Simulation summary

Task: estimate the r2SCAN+rVV10 result for MgSnAsP (space group I2_12_12_1).
Answer: V/N 26.0 A^3/atom

Task: estimate the r2SCAN+rVV10 result for the (001) surface of SrAg2SnSe2S2 (space group C2) (half a layer of Sr termination above Se, Ag and SnS).
Answer: surface energy per unit area 0.45 J m-2

Task: estimate the r2SCAN with HSE06 band edges result for Mg on Si's site in bridgmanite (MgSiO3) (space group Pnma) (remark: further charges may be stable).
Answer: transition level ε(2-/-) measured from the VBM 2.00 eV and transition level ε(2-/-) measured down from the CBM 5.94 eV

Q: What does r2SCAN+rVV10 with HSE06 band edges give for V_Si in Nb2SiTe4 (space group P2_1/c) (under the most favorable growth conditions for the defect) (remark: further charges may be stable)?
A: The ΔEf(q = -1) with the Fermi energy at the VBM is 1.28 eV and the ΔEf(q = -2) with the Fermi energy at the VBM is 1.65 eV.

Task: estimate the r2SCAN+U result for the (110) surface of VO2 (space group Pca2_1) (O termination above V).
Answer: out-of-plane displacement of outer oxygen atoms (positive away from the slab centre) 0.25 Å

Task: estimate the HSE06 result for the Si_Hf-C_O associate in o-HfO2 (space group Pca2_1) (remark: the host may rearrange around C_O–Si_Hf(+6); C_O–Si_Hf(+6) may not be converged).
Answer: M_tot (q = +6) 0 μB

Q: What does PBE0 give for La on Hf's site next to W on Hf's site in HfZrO4 (space group Pc) (an ordered alloy) (remark: some electrons of La_Hf–W_Hf(-4) may be the host's own; some electrons of La_Hf–W_Hf(-5) may be the host's own; La_Hf–W_Hf(-5) may not be converged)?
A: The transition level ε(5-/4-) measured from the VBM is 5.70 eV.

Task: estimate the r²SCAN result for the (100) surface of YGaF6 (space group Fm-3m) (F termination above YGaF4).
Answer: E − E_VBM of occupied surface states 1.69 eV and average surface stress (fxx + fyy)/2 (positive in tension) 0.1 N/m

Q: What does DD-RSH-CAM give for interstitial Mo in zinc-blende GaAs (space group F-43m)?
A: The luminescence band width at 300 K for capture of a hole by the defect with charge 0 is 0.24 eV.

Q: What does r2SCAN with HSE06 band edges give for V_In in luzonite-type InGa3P4 (space group P-43m) (remark: further charges may be stable)?
A: The luminescence band width at 300 K for capture of a hole by the defect with charge -3 is 0.22 eV.

Task: estimate the r²SCAN result for the (103) surface of ThCr2Si2-type LaPd2As2 (Pd termination above As).
Answer: out-of-plane displacement of outer palladium atoms (positive away from the slab centre) -0.48 Å

Q: What does HSE06 give for H_i in ScIn(BO3)2 (space group R-3)?
A: The transition level ε(-/+) measured from the VBM is 4.17 eV and the transition level ε(-/+) measured down from the CBM is 1.80 eV.